Al6MoTi in P4/mmm, scandium substituting for titanium, (001)-oriented, in-plane biaxial strain of -1.2%, 1 of 4 sites doped by DFT-PBE -> near-Fermi-level density of states (DOS, window half-width ≈ 0.4 eV) 0.337 states/eV per atom
Ti5CN4 in C2/m by DFT (LDA) -> near-Fermi-level density of states (DOS, window half-width ≈ 0.4 eV) 0.376 states/eV per atom
Ag3Li in P63/mmc, +3% biaxial strain in the (0001) plane by r²SCAN+SOC -> near-Fermi-level density of states (DOS, window half-width ≈ 0.4 eV) 0.277 states/eV per atom
CrNbHfN3 in P3m1, sulfur substituting for nitrogen (next to 3 Hf and 3 Nb), site fraction 1/12 by DFT-PBE (remark: doubtful: the cells may differ in a second way, such as a distortion that only some of them made, so their differences needn't come from the stated change) -> near-Fermi-level density of states (DOS, window half-width ≈ 0.4 eV) 0.348 states/eV per atom, spin polarization near EF -10.56 %, net spin magnetisation per cell 8.509 μB, highest spin magnetic moment among all atomic sites 2.162 μB
Cd3Au in Pm-3m, platinum substituting for gold, site fraction 1/8 by rev-vdW-DF2 -> near-Fermi-level density of states (DOS, window half-width ≈ 0.4 eV) 0.277 states/eV per atom
CrMo5Si2 in P-4m2 by DFT (LDA) -> near-Fermi-level density of states (DOS, window half-width ≈ 0.4 eV) 0.552 states/eV per atom
NiCo2Fe3 in P4/mmm by WC -> near-Fermi-level density of states (DOS, window half-width ≈ 0.4 eV) 1.034 states/eV per atom, spin polarization near EF -68.20 %, highest spin magnetic moment among all atomic sites 2.735 μB
1T-NbS2 in P-3m1 by rVV10 -> near-Fermi-level density of states (DOS, window half-width ≈ 0.4 eV) 0.558 states/eV per atom, frequency of the highest optical mode at Γ in the computed cell 376.2 1/cm